First-principles data

Q: What does TASK give for C substituting for O, with H added, near the a-Al<sub>2</sub>O<sub>3</sub>/a-In<sub>3</sub>GaZn<sub>2</sub>O<sub>8</sub> interface (2.3 Å into the amorphous In3GaZn2O8 from interface 1) (remark: one site in one model; the glass itself may hold the carrier; the passivant doesn't stay bonded at the defect; includes a wider rearrangement of the stack; an unsure charge correction; its depth differs with its charge; the same calculation in HSE06 missed its lab check)?
A: The (+7/+5) charge transition level above the a-In<sub>3</sub>GaZn<sub>2</sub>O<sub>8</sub> VBM is 1.49 eV.

Q: What does HSE06 give for O_i near the a-HfO<sub>2</sub>/a-In<sub>3</sub>GaZn<sub>2</sub>O<sub>8</sub> interface (4.3 Å into the amorphous In3GaZn2O8 from interface 2, bonded to 2 In + 2 Zn at charge +2, bonded to 3 In + 1 Zn at charge -2) (remark: one site in one model; a metastable level; the glass itself may hold the carrier; includes a wider rearrangement of the stack; not converged with the cell's size; this method missed its lab check)?
A: The (0/-1) charge transition level above the a-In<sub>3</sub>GaZn<sub>2</sub>O<sub>8</sub> VBM is 1.81 eV, the (0/-1) charge transition level below the CBM of amorphous In<sub>3</sub>GaZn<sub>2</sub>O<sub>8</sub> is 0.45 eV, the (0/-1) charge transition level above the a-HfO<sub>2</sub> VBM is 1.95 eV, the (0/-1) charge transition level below the CBM of amorphous HfO<sub>2</sub> is 3.60 eV, the (-1/-2) charge transition level above the a-In<sub>3</sub>GaZn<sub>2</sub>O<sub>8</sub> VBM is 0.87 eV and the (-1/-2) charge transition level below the CBM of amorphous In<sub>3</sub>GaZn<sub>2</sub>O<sub>8</sub> is 1.39 eV.